low-cristobalite SiO₂(101) (single-silanol coverage: 4.9 nm⁻²), band of the Mo-N stretch of N bonded to two C and Mo (3 modes per cell) at the reacting site before the step O-Mo(NMe2)3* → O-MoH(NMe2)2* + MeN=CH2 (earlier: Mo(NMe2)4 binds at O-H and loses NMe2 as HNMe2), lateral cell size 1.6 nm² by GGA-PBEsol (remark: such values missed their lab check in r2SCAN+rVV10; less sure, as it couples to atoms that were held) → harmonic wavenumber (intensity-weighted mean) 530 cm-1